First-principles data

formula	space group	system	functional	remark	result
Ag2TeI6	#148	-	optB88-vdW	without LO-TO splitting	maximum zone-center phonon frequency (no LO-TO splitting) 150 cm⁻¹
2H-germanium carbide	-	-	optB88-vdW	-	calculated E_gap 2.44 eV
BaBiCuS2Se	Cmcm	-	PET-OMat-S (machine-learned potential)	-	formation energy from the elements -0.89 eV/atom
C2H3P5O2	P212121	-	rVV10	-	ρ 1.892 g cm⁻³; average nearest-neighbor distance 1.434 Å; lattice parameter along the a axis 3.972 Å; b-axis lattice constant 10.43 Å; lattice parameter c 18.13 Å; P-site bond distance averaged over the first neighbor shell 1.841 Å
Sn4Co2Pd	#166	-	r2SCAN	-	atomic volume 18.8 Å3/atom
carbon disulfide (CS2)	#136	-	HLE16	doubtful	harmonic average of the effective mass of holes over crystal directions 1.866 mₑ
L12 Pt3Cr	-	(110) plane strained biaxially by -3%	r2SCAN	-	calculated E_gap 0.00 eV
Cu2Ag2EuBaGe4	#21	-	SevenNet-0 (machine-learned potential)	-	lowest optical phonon frequency at Γ (imaginary shown as negative) 19.74 cm⁻¹
FeMn	#183	-	HISS	doubtful: it includes the strain energy of another functional's geometry	configurational energy (P-3m1 ordering taken as zero) -2477 meV per atom
VTi2S2Se4	#156	fixed Nb2VS2Se4 cell	mBEEF	-	electronic density of states near the Fermi level (within about 0.2 eV) 0.116 states/eV per atom; spin polarization P close to the Fermi level 57.62 %; maximum site-projected spin moment 1.328 μ_B
hafnium digermanide (HfGe2)	#63	uniaxial strain ε = -1% along [001]	r2SCAN	-	electronic density of states near the Fermi level (within about 0.2 eV) 0.281 states/eV per atom; strain energy per atom 1.003 meV per atom; applied uniaxial stress (σ > 0 for tension) -1.916 GPa
Cu3Pt3Hf2	#47	at 6 GPa	r2SCAN	-	lattice parameter along the a axis 3.928 Å; b-axis lattice constant 3.970 Å; lattice parameter c 7.589 Å; ρ 15.89 g cm⁻³; average nearest-neighbor distance 2.724 Å; shortest Pt–neighbor distance in the first coordination shell 2.724 Å
ordered Cd0.875Hg0.125S0.875Se0.125	#160	-	HSE06	-	calculated E_gap 1.11 eV
MnUBa2S6	#225	+1.5% axial strain along [110] at fixed cross-section	TASK	-	maximum site-projected spin moment 4.216 μ_B
RuNi3Nb8	#12	-	PBEsol	-	lowest optical phonon frequency at Γ (imaginary shown as negative) 89.43 cm⁻¹
terbium(III) oxide (Tb2O3)	#164	(0001) plane strained biaxially by +2%	r2SCAN	-	maximum site-projected spin moment 5.837 μ_B; strain energy per atom 9.029 meV per atom; ⟨σ_∥⟩ (tension positive) 5.218 GPa
SnNiRe	#216	-	PBEsol	-	total magnetic moment per atom 0.74 μB/atom
Au2KP	#122	(001) plane strained biaxially by -1.5%	HSE06	doubtful	calculated E_gap 1.27 eV
HfBi2CaO6	#146	-	HSE06	-	calculated minimum vertical band gap 4.473 eV
antiperovskite SnBa3O	-	uniaxial strain ε = -1.5% along [001]	r2SCAN	-	ρ 5.605 g cm⁻³; average nearest-neighbor distance 2.942 Å; shortest Ba–neighbor distance in the first coordination shell 2.691 Å; distance from Ba to its farthest first-shell neighbor 2.743 Å; ⟨ε_⊥⟩ 0.372 %
HgLa3O	#221	-	MACE-MPA-0 (machine-learned potential)	-	bulk modulus 68 GPa
ordered K0.25Rb0.75LiTe	#107	-	WC	doubtful	harmonic average of the effective mass of holes over crystal directions 0.771 mₑ
ordered Ba0.5Sr0.5AgO4	#1	-	MN15	-	calculated minimum vertical band gap 4.290 eV
ordered InP0.2As0.8	#44	-	PET-OMat-S (machine-learned potential)	-	atomic volume 29.0 Å3/atom